CH3CH(CH2)CH3 adsorbed on Al-terminated Al3Ta(110) precovered with 17.2 Al per nm², 1.4 nm² cell / rev-vdW-DF2 (remark: this method missed its lab check on clean surfaces; the surface itself rearranges) / formation energy (against CH4(g) and H2(g)) 2.34 eV / change in adsorption energy from the clean surface (positive if weaker) 0.26 eV
NH2 on Al/Co-terminated CoAl(110) with 6.6 preadsorbed AlCl per nm², lateral cell area: 0.91 nm² / rev-vdW-DF2 (remark: this method missed its lab check on clean surfaces) / formation energy (against NH3(g) and H2(g)) -0.42 eV / change in adsorption energy from the clean surface (positive if weaker) 0.21 eV
CH2CH(CH2)NH adsorbed on Al-terminated NiAl(100) / r²SCAN+rVV10//rev-vdW-DF2 (remark: the same calculation in rev-vdW-DF2 missed its lab check) / formation energy (against CH4(g), NH3(g) and H2(g)) 0.27 eV
oxygen interstitial close to the amorphous Al2O3/amorphous InGaZnO4 interface, 6.0 Å into the amorphous InGaZnO4 from interface 2, bonded to 2 O at charge +2, bonded to 1 Ga + 3 In + 1 Zn at charge -2, Fermi level at the VBM of amorphous InGaZnO4, against O2 molecules / HISS (remark: one site in one model; not checked against measurements) / formation energy (charge -1) 3.88 eV
CCCC/RuAl(110) with mixed Al/Ru termination / RPBE//rev-vdW-DF2 (remark: the same calculation in rev-vdW-DF2 missed its lab check) / formation energy (against CH4(g) and H2(g)) 7.35 eV
Al(N(CH3)2)3Cl adsorbed on Al/Cu-terminated η2-CuAl(001) (axes b < c < a) / optB88-vdW//rev-vdW-DF2 (remark: the same calculation in rev-vdW-DF2 missed its lab check) / formation energy (against Al(s), CH4(g), NH3(g), HCl(g) and H2(g)) -0.66 eV
vacant O site in amorphous In–Y oxide (In:Y = 5:1), mean over sites, E_F = E_c, versus ½O2 / HSE06 hybrid DFT (remark: a learned potential made the glass; not checked against measurements; some of its traps are shallow in r2SCAN, and may ionise in a larger cell; at some sites another trap is over 1 eV lower) / formation energy (charge 0) 3.60 eV
atomic N adsorbed on Rh(111) precovered with 9.9 CO per nm², 1.01 nm² cell / r²SCAN+rVV10//rev-vdW-DF2 (remark: the same calculation in rev-vdW-DF2 missed its lab check on clean surfaces; the slab's lower magnetic state isn't used) / formation energy (against NH3(g) and H2(g)) 1.05 eV / change in adsorption energy from the clean surface (positive if weaker) 0.70 eV
an O vacancy near the interface of amorphous La2O3 on amorphous SiO2, 4.6 Å into the amorphous SiO2 from interface 2, at a site bonded to 2 Si, Fermi level at the VBM of amorphous La2O3, against O2 molecules / HSE06 hybrid DFT (remark: one site in one model; not checked against measurements) / formation energy (charge 0) 5.09 eV / formation energy (charge -1) 9.76 eV / formation energy (charge -2) 14.19 eV
CH2CH/Ni2Al3(10-11) (Al-terminated) / RPBE//rev-vdW-DF2 (remark: the same calculation in rev-vdW-DF2 missed its lab check) / formation energy (against CH4(g) and H2(g)) 2.21 eV
Sc(cyclo[CCHCHCHCH])CpCl adsorbed on Sc/Si-terminated ScSi(010) (axes c < a < b) / rev-vdW-DF2 (remark: this method missed its lab check) / formation energy (against Sc(s), CH4(g), HCl(g) and H2(g)) 5.01 eV
hydrogen interstitial near the interface between orthorhombic HfO2(100) and amorphous SiO2, 6.4 Å into the amorphous SiO2 from interface 1, bonded to 1 O at charge +1, bonded to 1 Si at charge -1, Fermi level at the VBM of orthorhombic HfO2, against H2 molecules / r2SCAN meta-GGA (remark: one site in one model; not checked against measurements) / formation energy (charge +1) -1.60 eV
vacant oxygen site near the boundary between amorphous SiO2 and the (010) face of β-phase Ga2O3, 5.8 Å into the amorphous SiO2 from interface 1, at a site bonded to 2 Si, Fermi level at the VBM of β-Ga2O3, against O2 molecules / HSE06 hybrid DFT (remark: one site in one model; not checked against measurements) / formation energy (charge +1) 3.68 eV / formation energy (charge 0) 5.42 eV
CH2CH2OH on the (110) surface of molybdenum precovered with 5.3 iodine atoms per nm², lateral cell area: 1.12 nm² / RPBE//rev-vdW-DF2 (remark: the same calculation in rev-vdW-DF2 missed its lab check on clean surfaces) / formation energy (against CH4(g), H2O(g) and H2(g)) 3.21 eV / change in adsorption energy from the clean surface (positive if weaker) 1.02 eV
SiCl2I/Ti5Si3(0001) with mixed Si/Ti termination / RPBE//rev-vdW-DF2 (remark: the same calculation in rev-vdW-DF2 missed its lab check; the program warned about an electronic state) / formation energy (against HCl(g), SiH4(g), HI(g) and H2(g)) -3.70 eV
Mo_Si defect near the amorphous SiO2/1L MoS2 interface, 3.1 Å into the amorphous SiO2 from interface 2, at a site bonded to 4 O, Fermi level at the VBM of monolayer MoS2, against bcc Mo and Si / r²SCAN+rVV10 (remark: one site in one model; not checked against measurements) / formation energy (charge +1) 3.69 eV
Ni_ad on the Si-terminated NiSi2(111) slab already bearing 5.2 CH3 adsorbates per nm², lateral cell area: 1.15 nm² / rev-vdW-DF2 (remark: this method missed its lab check on clean surfaces) / formation energy (against Ni(s)) -0.42 eV / change in adsorption energy from the clean surface (positive if weaker) -0.14 eV
an In vacancy near the interface of Al2O3 on As-terminated In0.5Ga0.5As(001), 5.4 Å into the In0.5Ga0.5As from interface 2, the lower As-terminated (001) face of In0.5Ga0.5As against Al2O3, at a site bonded to 4 As, Fermi level at the VBM of In0.5Ga0.5As, against tetragonal In / HISS (remark: one site in one model; a hybrid's energy for a metal is a doubtful reference; not checked against measurements) / formation energy (charge 0) 3.40 eV / formation energy (charge -1) 3.64 eV / formation energy (charge -2) 4.91 eV / formation energy (charge -3) 5.89 eV
TiSi (Pnma), neutral Si vacancy (V_Si), chemical potentials bounded by the elemental phases or spontaneous vacancy formation, competing compounds not considered / optB86b-vdW on r²SCAN geometries (remark: not checked against measurements) / formation energy (Ti-rich) 1.25 eV / formation energy (Si-rich) 2.80 eV
oxygen interstitial close to the amorphous HfO2/amorphous InGa3Zn2O8 interface, depth 3.4 Å in amorphous HfO2 measured from interface 2, bonds to 2 Hf and 1 O in the +2 charge state and to 3 Hf in the -2 state, Fermi energy at the VBM of a-InGa3Zn2O8, referenced to molecular O2 / HISS (remark: one site in one model; the defect moves or rebonds away from this site; its depth differs with its charge; not checked against measurements) / formation energy (charge -1) 3.21 eV / formation energy (charge -2) 4.96 eV
Si vacancy near the SiO2/Si0.75Ge0.25(001) interface (Si0.75Ge0.25 strained to Si), z = 5.0 Å into Si0.75Ge0.25 from interface 1, NN: 1 Ge + 3 Si, E_F = Si0.75Ge0.25 VBM, against Si / r2SCAN meta-GGA (remark: one site in one model; not checked against measurements) / formation energy (charge -2) 3.94 eV
oxygen interstitial close to the amorphous HfO2/amorphous In2O3 interface, 0.0 Å into the amorphous HfO2 from interface 1, bonded to 1 Hf + 2 O at charge +2, bonded to 2 Hf + 1 In at charge -2, Fermi level at the VBM of amorphous In2O3, against O2 molecules / HSE06 hybrid DFT (remark: one site in one model; not converged with the cell's size; not checked against measurements) / formation energy (charge +2) -1.14 eV / formation energy (charge -1) 3.14 eV
oxygen interstitial close to the amorphous Hf0.5Zr0.5O2/amorphous SiO2 interface, site in a-Hf0.5Zr0.5O2 at 5.8 Å from interface no. 2, bound to 2 O in the +2 state and to 1 Hf plus 2 Zr in the -2 state, Fermi energy at the a-Hf0.5Zr0.5O2 valence band edge, vs. O2 molecules / HISS (remark: one site in one model; not checked against measurements) / formation energy (charge 0) 0.82 eV
interstitial H near the interface of orthorhombic HfO2(100) on amorphous Al2O3, 3.6 Å into the amorphous Al2O3 from interface 1, bonded to 1 O at charge +1, bonded to 2 Al at charge -1, Fermi level at the VBM of orthorhombic HfO2, against H2 molecules / HSE06 hybrid DFT (remark: one site in one model; includes a wider rearrangement of the stack; not checked against measurements) / formation energy (charge +1) -3.10 eV